Calculated properties

## rhombohedral Zr₂IrCo₃ (No. 166)
DFT-PBEsol results
density of states within about 0.4 eV of the Fermi level: 1.209 states/eV per atom

## triclinic BaSbH (No. 1)
DFT-PBEsol results
lattice constant a: 5.353 Å
lattice constant b: 5.441 Å
lattice constant c: 6.541 Å

## tetragonal Ga₂Sn₂Bi (No. 139), neutral Gaᵢ defect, pure-element reservoirs, 25-atom supercell
MACE-MPA-0 (machine-learned potential) results
formation energy: 0.09 eV

## orthorhombic TiNi₂Cu (No. 59), (001) face, slab thickness = 4.4 Å
DFT-PBEsol results
density of states within about 0.2 eV of the Fermi level: 0.822 states/eV per atom

## monoclinic Ti₄PdS₈ (No. 12), P_S defect (site 1 of 3), 1 of 16 replaced
r²SCAN+SOC results
remark: doubtful: it includes the strain energy of another functional's geometry
substitution energy: 1.52 eV

## Y4SeS7 (P1)
DFT (r2SCAN) results
formation energy: -2.00 eV per atom

## orthorhombic La₂PdAu₃Ge₄ (No. 21), Cu_Au defect (4-fold site), 1 of 9 replaced
DFT-PBEsol results
lattice constant a: 6.152 Å
lattice constant b: 6.177 Å
lattice constant c: 10.50 Å
mean distance from the doped site to its 4 nearest neighbours: 2.443 Å
change in volume per atom: -1.074 %

## chalcopyrite ZnGeAs2 (I-42d), Ta substituting for Ge, 10% Ta
DFT (r2SCAN) results
lattice constant a: 5.673 Å
lattice constant c: 11.28 Å
mean distance from the doped site to its 4 nearest neighbours: 2.488 Å
change in volume per atom: 0.695 %

## orthorhombic Mo₈Co₃Ir₅ (No. 42)
SevenNet-0 (machine-learned potential) results
transverse speed of sound in a polycrystal: 1.772 km/s
elastic Debye temperature: 246.4 K

## InGaAl2O6 (R-3), Ti substituting for In, 1 in 4
MACE-MPA-0 (machine-learned potential) results
substitution energy: -3.98 eV

## orthorhombic TiWB₂ (No. 38), neutral V_Ti defect, supercell size: 28 atoms
DFT (r2SCAN) results
density of states within about 0.4 eV of the Fermi level: 0.289 states/eV per atom

## rhombohedral FePt₃Ni₃ (No. 160)
PET-OMat-S (machine-learned potential) results
bulk modulus: 208 GPa